Computed values

* NbWS2Te2 in P-6m2, (0001) biaxial strain, ε = -3.6%: rev-vdW-DF2 a 3.291 angstrom, unit-cell edge length c 13.20 angstrom, crystallographic density Dx 7.998 g/cm³, average nearest-neighbor distance ⟨dNN⟩ 2.595 angstrom, minimum distance from W to its nearest neighbors 2.721 angstrom, maximum distance from W to its first-shell neighbors 2.721 angstrom
* SnTiC2 (tin titanium carbide) in R-3m, at 6 GPa: DFT-PBEsol a 3.186 angstrom, unit-cell edge length c 15.39 angstrom, crystallographic density Dx 7.016 g/cm³, average nearest-neighbor distance ⟨dNN⟩ 2.218 angstrom, minimum distance from C to its nearest neighbors 2.191 angstrom, maximum distance from C to its first-shell neighbors 2.297 angstrom
* Cd3PbS4 (cadmium lead sulfide) in Pm-3m: DFT-PBEsol ΔEf -0.5 eV per atom
* CoNiSn4 in P4/mmm: MACE-MPA-0 (machine-learned potential) second-order elastic constant C44 24.85 GPa, νH 0.316, longitudinal sound velocity vl (polycrystalline) 3.919 km/s, shear sound speed (polycrystalline) 2.032 km/s, Debye temperature from elastic wave velocities 248.6 K
* Li-Pd-Al compound Li2PdAl in F-43m, fixed Li2AgAl cell: DFT-PBEsol second-order elastic constant C44 40.00 GPa, unscreened plasma energy averaged over polarisation directions 7.047 eV, direction-averaged ρλ 8.772 10⁻¹⁶ Ω m², νH 0.273, longitudinal sound velocity vl (polycrystalline) 4.563 km/s, shear sound speed (polycrystalline) 2.548 km/s
* KLiCrCl6 (potassium lithium chromium chloride) in F-43m: SevenNet-l3i5 (machine-learned potential) ΔEf -1.3 eV per atom
* VW7N8 (vanadium tungsten nitride) in P3m1, uniaxial strain ε = -0.75% along [0001]: PET-MAD-S 1.6 (machine-learned potential) E_strained − E_unstrained 0.952 meV atom⁻¹, σ_uniaxial (tensile > 0) -3.886 GPa
* CoSbO3 in P4mm: rev-vdW-DF2 V/N 13 Å³ per atom
* Cr-Fe-Ni compound CrFeNi2 in P4mm: DFT-PBEsol density of states within about 0.2 eV of the Fermi energy 1.071 states/eV per atom, average vF 2.794 10⁵ m/s, spin polarization around the Fermi energy -5.61 %, largest single-site spin moment (m_max) 1.970 μ_B
* calcite-type lutetium orthoborate: DFT-PBE calculated band gap 4.9 eV
* TiSi3O8 in P3: DFT-PBEsol V/N 18 Å³ per atom
* SiGe in R3m: SevenNet-0 (machine-learned potential) V/N 22 Å³ per atom
* Mg-Ag-In compound MgAg2In in Fm-3m: DFT-PBE lowest ω_opt(Γ) (< 0 if imaginary) 79.93 cm^-1
* Ta2AlGe (tantalum aluminum germanide) in Immm: DFT-PBEsol (remark: doubtful: it includes the strain energy of another functional's geometry) ΔEf -0.1 eV per atom
* TaSbO5 in P2/m: DFT-PBE (remark: doubtful) hole eff. mass (directional harmonic avg.) 2.280 m₀
* wurtzite indium monoantimonide in P63mc, shear strain of +1.5% between the [0001] and [11-20] directions: DFT-PBEsol lowest ω_opt(Γ) (< 0 if imaginary) 28.13 cm^-1